DFT results

At the r2SCAN+rVV10 with dielectric-dependent hybrid r2SCAN band edges level, a Ga2AsP(100) [P-4m2] [zincblende (110)]/zinc germanium phosphide (110) [I-42d] stack (remark: not checked against measurements) shows a barrier height for holes going from Ga2AsP to ZnGeP2 of 0.16 eV and a barrier height for electrons going from ZnGeP2 to Ga2AsP of 0.13 eV. According to r2SCAN+rVV10 with HSE06 band edges, a CaZn2As2(0001) [P-3m1]/gallium arsenide (111)B [F-43m] stack has a barrier height for holes going from CaZn2As2 to GaAs of 0.79 eV and a barrier height for electrons going from GaAs to CaZn2As2 of 0.70 eV. At the r2SCAN+rVV10 with HSE06 band edges level, P-6m2 InSe(0001) on P42/nmc HfO2(101) shows a barrier height for holes going from InSe to HfO2 of 2.45 eV and a barrier height for electrons going from HfO2 to InSe of -2.75 eV. According to r2SCAN+rVV10 with HSE06 band edges, a gadolinium titanate (110) [Fd-3m]/lead sulfide (110) [Fm-3m] stack (remark: 4f levels left out) has a barrier height for holes going from Gd2Ti2O7 to PbS of -3.88 eV. At the r2SCAN+rVV10 with dielectric-dependent hybrid r2SCAN band edges level, a silver gallium sulfide (110) [I-42d]/silver aluminum sulfide (110) [I-42d] stack, lattice match 2 (remark: not checked against measurements) shows a barrier height for holes going from AgGaS2 to AgAlS2 of 0.44 eV and a barrier height for electrons going from AgAlS2 to AgGaS2 of -0.71 eV. According to r2SCAN+rVV10 with HSE06 band edges, I-42d CuAlTe2(110) on P213 RuSi(110) has a barrier height for holes going from CuAlTe2 to RuSi of -0.50 eV and a barrier height for electrons going from RuSi to CuAlTe2 of 0.91 eV. According to r2SCAN+rVV10 with HSE06 band edges, Pnnm PtO2(010) on F-43m CdSe(110) has a barrier height for holes going from PtO2 to CdSe of 0.35 eV and a barrier height for electrons going from CdSe to PtO2 of 1.08 eV. According to r2SCAN+rVV10 with HSE06 band edges, a cadmium cyanamide (11-20) [R-3m]/BaAgSb(0001) [P63/mmc] stack has a barrier height for holes going from CdCN2 to BaAgSb of -1.87 eV and a barrier height for electrons going from BaAgSb to CdCN2 of 1.37 eV. At the r2SCAN+rVV10 with HSE06 band edges level, an aluminum phosphide (110) [F-43m]/rubidium chloride (100) [Fm-3m] stack shows a barrier height for holes going from AlP to RbCl of 2.49 eV and a barrier height for electrons going from RbCl to AlP of -1.54 eV. At the r2SCAN+rVV10 with HSE06 band edges level, an InGaP2(001) [P-4m2] [zincblende (100)]/gallium phosphide (100) [F-43m] stack, lattice match 2 (remark: not checked against measurements) shows a barrier height for holes going from InGaP2 to GaP of 0.11 eV and a barrier height for electrons going from GaP to InGaP2 of -0.32 eV. At the HSE06 hybrid DFT level, a zinc telluride (100) [F-43m]/aluminum antimonide (100) [F-43m] stack, lattice match 2 shows a barrier height for holes going from ZnTe to AlSb of -0.05 eV. According to r2SCAN+rVV10 with HSE06 band edges, I4/mmm BaO2(001) on Pnnm RuP2(101) has a barrier height for holes going from BaO2 to RuP2 of -0.60 eV and a barrier height for electrons going from RuP2 to BaO2 of 2.21 eV. According to r2SCAN+rVV10, a cadmium tin arsenide (101) [I-42d]/silver indium selenide (101) [I-42d] stack, lattice match 2 (remark: this method missed its lab check) has a barrier height for holes going from CdSnAs2 to AgInSe2 of 0.72 eV and a barrier height for electrons going from AgInSe2 to CdSnAs2 of 0.38 eV. According to r2SCAN+rVV10 with HSE06 band edges, Cmc21 BaMgF4(010) on I-42d MgSiAs2(101) has a barrier height for holes going from BaMgF4 to MgSiAs2 of -5.25 eV and a barrier height for electrons going from MgSiAs2 to BaMgF4 of 2.46 eV. At the r2SCAN+rVV10 with HSE06 band edges level, R-3 Te4O9(0001) on P63mc BeO(0001)A shows a barrier height for holes going from Te4O9 to BeO of 0.62 eV and a barrier height for electrons going from BeO to Te4O9 of -5.35 eV. At the r2SCAN+rVV10 level, a copper aluminum ditelluride (110) [I-42d]/cadmium tin arsenide (110) [I-42d] stack (remark: not checked against measurements) shows a barrier height for holes going from CuAlTe2 to CdSnAs2 of 0.20 eV and a barrier height for electrons going from CdSnAs2 to CuAlTe2 of 1.76 eV.